Simulation summary

formula	symmetry	system	method	remark	result	measured
rhombohedral SrCaNF	R3m	S_F center, 1 in 13	DFT (r2SCAN)	-	net spin magnetic moment per cell 1 μ_B; maximum site-projected spin moment 0.133 μ_B	-
Mg8Bi	I4/mmm	neutral Bi vacancy, 72-atom cell	optB86b-vdW	-	N(E) within ~0.4 eV of EF 0.414 states/eV per atom	-
orthorhombic Ti3MoPt	Cmcm	(0 0 1) face, 4.4 Å film	r2SCAN+SOC	-	N(E) within ~0.2 eV of EF 0.973 states/eV per atom	-
tetragonal Ac4Cu4O4Se3S	I4mm	-	MACE-MPA-0 (machine-learned potential)	-	G_Hill 31.83 GPa; Young's modulus E in the Hill approximation 82.08 GPa; highest phonon frequency at q = 0 for the cell used in the calculation 469.7 cm^-1; mixing enthalpy with respect to P4/nmm AcCuOS and P4/nmm AcCuOSe -1.655 meV per atom; polycrystalline Poisson's ratio ν (Hill average) 0.289; polycrystalline longitudinal sound velocity 3.686 km s⁻¹	-
rhombohedral CaHf2Ni9	R-3m	neutral Hf_Ni center (site 2 of 3), 36-atom cell, from the pure elements	DFT-PBEsol	-	energy of formation -0.72 eV	-
orthorhombic Sr3Al2Ge2	Immm	-	DFT (r2SCAN)	-	V/N 28.3 Å³/atom	-
orthorhombic silver indium diselenide (AgInSe2)	Pna21	-	hybrid DFT (HSE06)	-	calculated Eg 1.11 eV	AgInSe2 (chalcopyrite, I-42d): band gap 1.2 eV (direct)
Hf2TiN	Immm	(010) surface, 6.1 Å film	MS0	-	electron work function 3.33 eV	-
rhombohedral ZrTi3NbN5	R3m	neutral V_Nb center, 40-atom cell, from the pure elements	DFT (r2SCAN)	-	energy of formation 1.08 eV	-
orthorhombic Pb3SrO4	Cmmm	-	hybrid DFT (HSE06)	-	density ρ 9.130 g/cc; mean nearest-neighbour (NN) spacing 2.575 Å; unit-cell parameter a 7.367 Å; lattice parameter b 10.39 Å; c 3.674 Å; average distance between Pb and its 6 nearest neighbours 2.616 Å	-
KLa2TaO6	R3	Sr substituting for K, 1 in 4	SOGGA	-	net spin magnetic moment per cell 1 μ_B; maximum site-projected spin moment 0.358 μ_B	-
trigonal NaNiO6I	P312	-	hybrid DFT (HSE06)	-	unit-cell parameter a 4.914 Å; c 5.280 Å; density ρ 4.581 g/cc; mean nearest-neighbour (NN) spacing 1.922 Å; shortest interatomic distance d_min 1.856 Å	a = 4.962, c = 5.148 Å (trigonal, powder diffraction)
rhombohedral Hf4C3S	R-3m	neutral C_S center, 32-atom cell, from the pure elements	DFT-PBEsol	-	energy of formation 2.32 eV	-
tetragonal VRu2Si	P42/mmc	-	LDA (VWN)	-	magnetic moment per atom 0.00 Bohr magnetons per atom	-
Y2BiO2	I4/mmm	Hf substituting for Bi, 1 in 5	hybrid DFT (HSE06)	-	substitutional energy 2.72 eV	-
CaPdCuGa	R3m	neutral Pd vacancy, 32-atom cell	DFT (r2SCAN)	-	N(E) within ~0.4 eV of EF 0.432 states/eV per atom	-
tetragonal NaLiRaSnSe4	I-4	-	DFT (r2SCAN)	-	reciprocal of the direction-averaged inverse hole effective mass 1.186 m_0; mixing enthalpy with respect to I-42m Li2RaSnSe4 and I-42m Na2RaSnSe4 -8.725 meV per atom	-
monoclinic MgSc2CSb	P2/m	Cl_C center, 1 in 6	DFT (r2SCAN)	-	substitutional energy 1.52 eV	-
rhombohedral ScCr2AlS6	R3	-	DFT (r2SCAN)	-	unit-cell parameter a 6.132 Å; c 16.69 Å	-
orthorhombic Hf5ZrVSb2	Amm2	-	DFT (LDA)	doubtful: it includes the strain energy of another functional's geometry	formation energy per atom -0.37 eV/atom	-
tetragonal TaCu2Zn3	P4/mmm	(1 1 0) face, 4.0 Å film	r2SCAN+SOC	doubtful: it includes the strain energy of another functional's geometry	E_surf 1.63 J/m^2	-
Ti3Sn	Cmcm	(010) surface, 5.2 Å film	MACE-MPA-0 (machine-learned potential)	-	E_surf 1.40 J/m^2	-
InGaB2N4	I-42m	-	TASK	-	calculated largest Eg near the Fermi energy 2.921 eV; calculated energy gap between occupied and unoccupied states 2.921 eV	-
tetragonal HgSb2	I41/amd	(1 1 0) face, 8.2 Å film	DFT (LDA)	-	ionization potential 4.44 eV	-